| Formula | Space group | System | Functional | Remark | Result |
|---|---|---|---|---|---|
| α-Al<sub>2</sub>O<sub>3</sub> | - | pair made of an interstitial hydrogen atom and the oxygen vacancy, charge +1, C2 symmetry, atom: the defect's H, with 4 Al as neighbours | r2SCAN | the H fills the vacancy | largest principal self-force constant with all other atoms frozen 5.67 eV/Å²; intermediate principal value of the onsite force-constant tensor Φ<sub>ii</sub> (all other atoms clamped) 4.54 eV/Å²; smallest eigenvalue of the on-site force-constant matrix with all other atoms held fixed 3.40 eV/Å²; ΔZPE (H − D, harmonic approximation) 59 meV |
| monoclinic HfO2 | P21/c | Al on Hf's site next to interstitial H, charge 0, C1 symmetry, atom: the defect's H, with 1 O and 1 Hf as neighbours | r2SCAN | - | largest principal self-force constant with all other atoms frozen 45.9 eV/Å²; intermediate principal value of the onsite force-constant tensor Φ<sub>ii</sub> (all other atoms clamped) 3.38 eV/Å²; smallest eigenvalue of the on-site force-constant matrix with all other atoms held fixed 1.13 eV/Å²; ΔZPE (H − D, harmonic approximation) 88 meV |
| 4H-SiC | No. 186 | pair made of substitutional oxygen on the carbon site and substitutional boron on the carbon site, 4H polytype, charge +1, Cs symmetry, atom: the defect's O, with 4 Si as neighbours | r2SCAN | - | largest principal self-force constant with all other atoms frozen 11.5 eV/Å²; intermediate principal value of the onsite force-constant tensor Φ<sub>ii</sub> (all other atoms clamped) 10.1 eV/Å²; smallest eigenvalue of the on-site force-constant matrix with all other atoms held fixed 7.74 eV/Å² |
| diamond cubic Si | Fd-3m | N on Si's site next to Sn on Si's site, charge -1, Cs but nearly C3v symmetry, atom: the defect's N, with 3 Si as neighbours | r2SCAN | - | largest principal self-force constant with all other atoms frozen 18.9 eV/Å²; intermediate principal value of the onsite force-constant tensor Φ<sub>ii</sub> (all other atoms clamped) 17.9 eV/Å²; smallest eigenvalue of the on-site force-constant matrix with all other atoms held fixed 3.34 eV/Å² |
| α-quartz SiO<sub>2</sub> | - | pair made of substitutional hafnium on the silicon site and substitutional fluorine on the oxygen site, charge +1, C1 symmetry, atom: the defect's F, with 1 Si as neighbours | r2SCAN | further local modes may be missing | largest principal self-force constant with all other atoms frozen 35.6 eV/Å²; intermediate principal value of the onsite force-constant tensor Φ<sub>ii</sub> (all other atoms clamped) 3.60 eV/Å²; smallest eigenvalue of the on-site force-constant matrix with all other atoms held fixed 3.31 eV/Å² |
| beta-Si<sub>3</sub>N<sub>4</sub> | - | pair made of the silicon vacancy and substitutional phosphorus on the silicon site, charge -3, Cs symmetry, atom: the defect's P, with 4 N as neighbours | r2SCAN | further local modes may be missing | largest principal self-force constant with all other atoms frozen 77.9 eV/Å²; intermediate principal value of the onsite force-constant tensor Φ<sub>ii</sub> (all other atoms clamped) 34.6 eV/Å²; smallest eigenvalue of the on-site force-constant matrix with all other atoms held fixed 26.0 eV/Å² |
| hafnium zirconium oxide (HfZrO<sub>4</sub>) | No. 7 | pair made of an interstitial hydrogen atom and substitutional carbon on the oxygen site, polar orthorhombic phase, Hf and Zr in alternate (001) planes, charge +3, at a 3-fold site of O, C1 symmetry, atom: the defect's H, with 1 C, 1 Zr and 1 Hf as neighbours | r2SCAN | the structure may be metastable in r2SCAN | largest principal self-force constant with all other atoms frozen 31.5 eV/Å²; intermediate principal value of the onsite force-constant tensor Φ<sub>ii</sub> (all other atoms clamped) 6.64 eV/Å²; smallest eigenvalue of the on-site force-constant matrix with all other atoms held fixed 4.21 eV/Å²; ΔZPE (H − D, harmonic approximation) 93 meV |
| wurtzite ZnO | P63mc | Li on Zn's site next to interstitial H, charge 0, C3v symmetry, atom: the defect's H, with 1 O as neighbours | r2SCAN | - | largest principal self-force constant with all other atoms frozen 48.9 eV/Å²; intermediate principal value of the onsite force-constant tensor Φ<sub>ii</sub> (all other atoms clamped) 1.46 eV/Å²; smallest eigenvalue of the on-site force-constant matrix with all other atoms held fixed 1.43 eV/Å²; ΔZPE (H − D, harmonic approximation) 86 meV |
| c-In<sub>2</sub>O<sub>3</sub> | - | pair made of substitutional carbon on the oxygen site and substitutional carbon on the oxygen site, charge +2, C2 symmetry, atom: the other of the defect's two C, with 1 C and 2 In as neighbours | r2SCAN | - | largest principal self-force constant with all other atoms frozen 78.8 eV/Å²; intermediate principal value of the onsite force-constant tensor Φ<sub>ii</sub> (all other atoms clamped) 8.98 eV/Å²; smallest eigenvalue of the on-site force-constant matrix with all other atoms held fixed 2.09 eV/Å² |
| cubic GaAs | - | pair made of substitutional beryllium on the gallium site and an arsenic-on-gallium antisite, charge -1, Cs symmetry, atom: the defect's Be, with 4 As as neighbours | r2SCAN | - | largest principal self-force constant with all other atoms frozen 7.01 eV/Å²; intermediate principal value of the onsite force-constant tensor Φ<sub>ii</sub> (all other atoms clamped) 6.86 eV/Å²; smallest eigenvalue of the on-site force-constant matrix with all other atoms held fixed 6.82 eV/Å² |
| monoclinic ZrO<sub>2</sub> | - | pair made of substitutional silicon on the zirconium site and substitutional niobium on the zirconium site, charge -1, C1 symmetry, atom: the defect's Si, with 4 O as neighbours | r2SCAN | - | largest principal self-force constant with all other atoms frozen 40.8 eV/Å²; intermediate principal value of the onsite force-constant tensor Φ<sub>ii</sub> (all other atoms clamped) 37.5 eV/Å²; smallest eigenvalue of the on-site force-constant matrix with all other atoms held fixed 27.1 eV/Å² |
| CuAu-I ordered InGaAs<sub>2</sub> | No. 115 | interstitial hydrogen atom, In and Ga in alternate (001) planes (the real alloy is mostly random), charge +1, Cs symmetry, atom: the defect's H, with 1 As as neighbours | r2SCAN | - | largest principal self-force constant with all other atoms frozen 14.8 eV/Å²; intermediate principal value of the onsite force-constant tensor Φ<sub>ii</sub> (all other atoms clamped) 0.77 eV/Å²; smallest eigenvalue of the on-site force-constant matrix with all other atoms held fixed 0.59 eV/Å²; ΔZPE (H − D, harmonic approximation) 51 meV |